Calculated properties

| Compound | Space group | System | Functional | Remark | Result |
|---|---|---|---|---|---|
| Si-I | - | B interstitial, charge 0, spin 1/2, about Cs symmetry, nucleus: Si with 1 B at 2.02 Å and 3 Si at 2.35 to 2.38 Å, 2.02 Å from the atom with the most spin | DD-PBE0 on HSE06 geometries | this charge is never the stable one | Voronoi spin population of the atom 0.014 electrons |
| cluster of 3 Au atoms on Ti(0001) | - | lowest form found, unreacted with the surface | RPBE | the same calculation in r2SCAN+rVV10 missed its lab check; the slab's magnetism may be an artefact | island binding energy per atom with respect to well-separated adatoms (> 0 if bound) -0.02 eV; adatom detachment energy (one atom, final state an isolated adatom) -0.02 eV; formation energy per atom relative to the bulk metal -1.17 eV; E_bind per atom, free-atom reference (positive = stable) 3.62 eV |
| Mo(110) with adsorbed SiI(CH3)3 | - | - | optB88-vdW//rev-vdW-DF2 | the same calculation in rev-vdW-DF2 missed its lab check | adsorption energy E_ads (negative = bound) -1.17 eV; formation energy w.r.t. CH4(g) + SiH4(g) + HI(g) + H2(g) -1.40 eV |
| Ni(iPr-dad)2 adsorbed on Ni-terminated δ-Ni2Si(100) (axes b < a < c) | - | iPr-dad: 1,4-diisopropyl-1,4-diazabutadiene | r2SCAN+rVV10//rev-vdW-DF2 | the same calculation in rev-vdW-DF2 missed its lab check on binding energies; may include the slab's own magnetism | harmonic Gibbs free energy of adsorption at 10 Pa and 200 °C -1.35 eV; harmonic Gibbs free energy of adsorption at 10 Pa and 300 °C -1.02 eV; harmonic Gibbs free energy of adsorption at 10 Pa and 400 °C -0.70 eV |
| hydroxylated m-ZrO2(-111) with 4.5 bridging OH/nm² | - | tetrakis(dimethylamido)hafnium adsorbed on a full inhibitor layer of butylphosphonic acid (bound by BuPO3H2 + OH* → PC4H10O3* + H2O; 4.5 per nm²), less one molecule per cell,, 1.33 nm² cell | transition-state theory on r2SCAN+rVV10 | not checked against measurements; the reference layer relaxed to a lower form; with estimated vibrations | activation energy of non-dissociative desorption at 250 °C (Arrhenius) 0.72 eV; log10 of the pre-exponential for desorption of the adsorbed molecule without reaction, in s⁻¹, at 250 °C 19.1; log10 of the molecular desorption rate constant in s⁻¹ at 150 °C 10.5; log10 of the molecular desorption rate constant in s⁻¹ at 250 °C 12.1 |
| B–O bond cleavage in B(OH)2-OB(OH)2 (a cluster model of B2O3) by OH⁻ in aqueous solution | - | 3 further explicit waters, etchant at 1 mol/L, an alternative to the lowest path found, associative path | ωB97M-V/C-PCM//B3LYP-D4 | this method missed its lab check | Δ‡G at 25 °C (greatest increase from the reactants or any preceding local minimum) 54.0 kJ mol⁻¹ |
| amorphous InGaZnO4 | - | O atom (neighbours Ga at 1.81 Å (which has 4 O), In at 2.12 Å (6 O), In at 2.32 Å (6 O)), defect-free, quenched sample 5, 1 eV broadening, energy scale calibrated to ZnO's measured peak | LAK with a full core hole on r2SCAN geometries | such values missed their lab check; a learned potential made the glass | oxygen K-edge XAS onset (0.25 Mb cross-section threshold) 531.44 eV; center of gravity of the O K-edge absorption from 528 to 548 eV 538.58 eV; O K-edge XAS peak position (1st of 4 peaks) 533.4 eV; position of the 2nd of 4 oxygen K-edge absorption peaks 537.9 eV; oxygen K-edge NEXAFS peak position (3rd peak out of 4) 542.9 eV; photon energy of the 4th of 4 absorption maxima at the oxygen K edge 545.1 eV |
| gas-phase reaction LaCp3(PMe3) → LaCp3 + PMe3 | - | - | PBE0-D3(BJ) | not checked against measurements | bond dissociation enthalpy at 298 K 90.7 kJ mol⁻¹; molar reaction entropy Δ_rS_m at 298 K and 1 bar 169 J/(mol K) |
| single gas-phase pair of neutral B and Cs atoms | - | lowest electronic state found, relative to the separate atoms | scalar-relativistic ωB97M-V | not checked against measurements | interaction energy at a separation of 0.2 Å 5259.7 eV; interaction energy at a separation of 0.25 Å 3274.6 eV; interaction energy at a separation of 0.3 Å 2162.3 eV; interaction energy at a separation of 0.35 Å 1509.5 eV; interaction energy at a separation of 0.4 Å 1098.9 eV; interaction energy at a separation of 0.5 Å 619.8 eV |
| amorphous In-Zn mixed oxide with a molar In-to-Zn ratio of 1:3 | - | O atom (bonded to 1 In and 3 Zn; 3.58 Å from the defect) at an O vacancy (charge +2; the missing O was bonded to 2 In and 2 Zn; nearest metals In at 2.1 Å, Zn at 2.6 Å, Zn at 2.6 Å, In at 2.7 Å and Zn at 3.2 Å) | DFT (r2SCAN) | not checked against measurements; a learned potential made the glass; includes a lasting rearrangement of the glass; without the cell's charged background, about 0.2 eV higher per unit of positive charge; with the core hole its sign may differ | O 1s XPS binding energy shift (initial-state approximation) referenced to the mean of all O sites in the defect-free film 0.06 eV; initial-state O 1s core-level shift (CLS) from the same atom's binding energy in the pristine structure -0.38 eV |
| RuH2(PF3)3 on Ru(0001) with 5.7 preadsorbed CO per nm² | - | 1.59 nm² cell | rev-vdW-DF2 | this method missed its lab check on clean surfaces | formation energy relative to Ru(s), HF(g), PH3(g) and H2(g) -8.15 eV |
| methyl-terminated amorphous SiO2 with residual OH (2.8 Si-CH3 and 1.4 OH per nm²), a model of SiOCH | - | reaction O-H* + MoO2Cl2 → O-MoO2Cl* + HCl at a full inhibitor layer of acetic acid (bound by AcOH + OH* → C2H3O2* + H2O; 0.7 per nm²), 1.45 nm² cell | r2SCAN+rVV10 | one patch of a glass that a learned potential made; the slab may have a lower form | interatomic distance between the reacting hydrogen and chlorine atoms at the transition state 1.46 angstrom; interatomic distance between the reacting molybdenum and oxygen atoms at the transition state 2.01 angstrom; interatomic distance between the reacting oxygen and hydrogen atoms at the transition state 1.32 angstrom; interatomic distance between the reacting molybdenum and chlorine atoms at the transition state 2.79 angstrom |
| β-Si3N4(0001) with mixed NH2 (6.0 per nm²) and NH (6.0 per nm²) termination | - | reaction N-AlCl2* + NH3 → N-AlCl(NH2)* + HCl (co-reactant's ligand exchange; following N-H* + AlCl3 → N-AlCl2* + HCl; the grafted Al is bonded to one N and two NH2 of the surface), 1.50 nm² cell | HSE06-D3(BJ)//r2SCAN+rVV10 | r2SCAN+rVV10 missed its lab check on barriers | energy barrier measured from an intermediate 0.81 eV; transition-state energy relative to the separated reactants 0.35 eV; barrier for the back reaction out of an intermediate 0.86 eV; effective energy barrier including the desorption step (largest climb from any state to any later state) 1.80 eV |
| clean (100) facet of the cubic polymorph of TaN (distorted structure) | - | O atom (bonded to H and C, and to Ta of the surface) of intact adsorbed iPrOH, coverage 0.65 per nm² | RPBE ΔSCF on r2SCAN+rVV10 geometries | its lab check passed, but had no case like this; the thin slab distorts; the surface is metastable, as it has a lower form; the slab is probably too thin, so it may be 0.4 eV off | O 1s binding energy (referenced to the Fermi level, calibrated to one measured line) 534.30 eV |
| clean W(110) | - | reaction [C2H5S]* + HfCp(NMe2)3 → NMe2* + [C2H5S]Hf(C5H5)(NMe2)2 (HfCp(NMe2)3 = (cyclopentadienyl)tris(dimethylamido)hafnium) at a full inhibitor layer of diethyl sulfide (bound by Et2S → C2H5S* + C2H5*; 2.7 per nm²), 1.48 nm² cell, gas at 10 Pa | transition-state theory on r2SCAN+rVV10 | not checked against measurements; from a constrained structure, not a true saddle; with estimated vibrations | log10 of the prefactor of the reaction from the adsorbed state in s⁻¹ at 250 °C 8.2; log k (base 10, k in s⁻¹) for the surface reaction from the adsorbed state at 250 °C -15.7 |
| C interstitial at the asymmetric Σ75 (3 -4 0)/(2 -11 10) grain boundary in fcc Rh (misorientation 52.2°) | - | site ranked 45 of 141 from the most stable by a learned potential, 0.92 solute atoms per nm² | r2SCAN + Landauer transport | this method missed its lab check on pure metals' clean boundaries | excess specific resistance relative to the clean boundary 0.018 fΩ m²; area-normalized resistance 0.432 fΩ m²; mean electron reflection probability for incidence from the (3 -4 0) grain 50.4 %; mean electron reflection probability for incidence from the (2 -11 10) grain 49.9 %; conductance per area from the Landauer formula 1.161 ×10¹⁵ S/m² |
| gas-phase dissociative electron attachment e⁻ + SiMe3(tBu) → SiMe2(tBu)⁻ + CH3 | - | - | PBE0-D3(BJ)//ωB97X-D3(BJ) | not checked against measurements | 0 K thermochemical threshold energy 2.94 eV |
| Pt(111) with 0.9 F per nm² on its terrace | - | etch step *PtF2 + *F → PtF3(g) (the Pt is an adatom, and takes F from the terrace), 1.07 nm² cell | transition-state theory on r2SCAN+rVV10 | not checked against measurements; its electronic state is in doubt; the products lie above the transition state | lg(k/s⁻¹) for passage over the barrier at 25 °C 1.2; lg(k/s⁻¹) for passage over the barrier at 250 °C 6.1; lg(k/s⁻¹) for passage over the barrier at 600 °C 8.8 |
| In-doped wurtzite Al0.83Sc0.17N with In on 16.7% of cation sites | - | stress-free, one quasi-random Al32Sc8In8N48 cell | DFT (PBEsol) | - | low-frequency dielectric constant for E ⊥ c, clamped cell 9.82; static k value along c at fixed strain 11.99 |
| monoclinic HfO2 | P21/c | interstitial C, charge +3, spin 1/2, about C1 symmetry, nucleus: O with 4 Hf at 2.10 to 2.26 Å, 3.01 Å from the atom with the most spin | r2SCAN on HSE06 geometries | this charge is never the stable one | eQV_zz/h at the ¹⁷O nucleus -0.72 MHz; Voronoi spin population of the atom 0.018 electrons |
| gaseous Mg(NH2)(OiPr) | - | name: amido(isopropoxo)magnesium | binary-encounter-Bethe (BEB) theory on Hartree-Fock orbitals with an ωB97M-V threshold | not checked against measurements | total electron-impact ionization cross section at 10 eV 0.177 Å²; total electron-impact ionization cross section at 12 eV 0.712 Å²; total electron-impact ionization cross section at 15 eV 2.05 Å²; total electron-impact ionization cross section at 20 eV 5.28 Å²; total electron-impact ionization cross section at 30 eV 9.96 Å²; total electron-impact ionization cross section at 50 eV 13.9 Å² |
| zinc-blende Ge0.5Si0.5 | - | Ru incorporated on the Ge sublattice, ordered model, neutral | DFT (r2SCAN) | - | on-site IFC of Ru (isotropic) 17.7 eV/Å² |
| rutile MgF2 | - | Ta incorporated on the Mg sublattice | DD-RSH-CAM | spin-orbit coupling matters here, and is left out; less sure for a partly filled d or f shell; the host's gap may be too wide | (3+/2+) thermodynamic transition level above the valence band edge 6.13 eV; (3+/2+) thermodynamic transition level below the conduction band edge 8.07 eV; (2+/1+) thermodynamic transition level above the valence band edge 8.21 eV; (2+/1+) thermodynamic transition level below the conduction band edge 5.99 eV; (1+/0) thermodynamic transition level above the valence band edge 10.51 eV; (1+/0) thermodynamic transition level below the conduction band edge 3.69 eV |
| gaseous trimethoxy(propyl)silane (Si(nPr)(OMe)3) | - | C atom (bonded to 3 H and O; one of 3 alike), isolated molecule | RPBE ΔSCF on r2SCAN+rVV10 geometries | - | C 1s binding energy (referenced to the vacuum level, calibrated to one measured line) 291.99 eV; C 1s binding energy shift relative to C bonded to 4 H in gas-phase CH4 1.15 eV |